| formula | case | theory | remark | result |
|---|---|---|---|---|
| slab model of the monoclinic ZrO₂ (-101) surface (P21/c, free-standing, 6 cation layers) | clean slab | HSE06 on r²SCAN+rVV10 geometries | this method missed its lab check; the k-mesh can miss a band edge | average bulk-referenced IP of the two surfaces 7.43 eV |
| a free-standing (101) film of 6 cation layers cut from polar orthorhombic (Pca21) HfO2 | polar axis c, with 3 H2O taken up on each face and 1 × (H⁺ taken off on the positive face and H⁺ added on the negative face) per 36 Å² cell | one-shot HSE06 on r²SCAN+rVV10 orbitals and geometries | not checked against measurements; sensitive to the arrangement of H; the k-mesh can miss a band edge | surface ionization energy at the positive end of the polarization 6.21 eV; ionisation energy at the polarisation's negative face 6.39 eV; electron affinity (positive polarization face) 0.89 eV; EA of the negatively polarized surface 1.08 eV; theoretical bandgap energy (counting any surface states) 5.32 eV |
| slab model of the monoclinic Hf₀.₅Zr₀.₅O₂ (111) surface (P21/c, free-standing, 3 cation layers) | interleaved Hf and Zr planes, top and bottom surfaces each with 4 H₂O adsorbed per 49 Å² cell | r²SCAN+rVV10 | the same calculation in HSE06 missed its lab check; sensitive to the arrangement of H; the k-mesh can miss a band edge | IP (bulk VBM, higher-vacuum-level side) 6.39 eV; bulk-referenced IP of the surface with the lower vacuum energy 6.28 eV |